Computed values

tetragonal Ni5Al3Si7 in I-4m2 by DFT (r2SCAN) → E_f -0.49 eV per atom
monoclinic CaBi2S4 in C2/m by r2SCAN+rVV10 → E_f -1.01 eV per atom
orthorhombic Th2Co2Bi in Pmmn by r2SCAN+rVV10 → E_f -0.20 eV per atom
CaPd6Bi in Pmma by DFT (r2SCAN) → E_f -0.39 eV per atom
tetragonal YBiO2Cl2 in P4/nmm by r2SCAN+D4 → E_f -2.48 eV per atom
monoclinic CuGeI3 in P21/m by r2SCAN+rVV10 → E_f -0.24 eV per atom
PaBO4 in I41/amd by DFT (r2SCAN) → E_f -3.29 eV per atom
orthorhombic Sr3CrN4 in Pbca by DFT (r2SCAN) → E_f -1.08 eV per atom
TlBO3 in Cmcm by r2SCAN+rVV10 → E_f -1.70 eV per atom
rhombohedral KGeI3 in R-3 by optB86b-vdW → E_f -0.77 eV per atom
rhombohedral Li3Ba3Cu2P2 in R3m by DFT (r2SCAN) → E_f -0.63 eV per atom
triclinic Na2Si4O9 in P1 by DFT (r2SCAN) → E_f -2.81 eV per atom